{"formula": "monoclinic C₁₀H₁₂N₂", "sg": "Cc", "xc": "r²SCAN+rVV10", "effective mass m_n* for electrons 2° away from the a axis [m_0]": 2.5, "electron effective mass along b [m_0]": 8.5}
{"formula": "orthorhombic C₃H₆AgClN₄", "sg": "Pnma", "xc": "r²SCAN+rVV10", "effective electron mass in the a direction [m_0]": 2.3, "electron effective mass along b [m_0]": 5.2, "effective mass of electrons along the crystallographic c axis [m_0]": 5.8}
{"formula": "BaRuVO6", "sg": "P312", "xc": "r²SCAN", "effective mass of electrons in the (001) plane [m_0]": 1.9, "effective mass of electrons along the crystallographic c axis [m_0]": 35}
{"formula": "orthorhombic MnIn₂Br₄", "sg": "Fddd", "xc": "r²SCAN+U+rVV10", "electron effective mass along b [m_0]": 0.53, "effective electron mass in the a direction [m_0]": 1.2, "effective mass of electrons along the crystallographic c axis [m_0]": 2.0}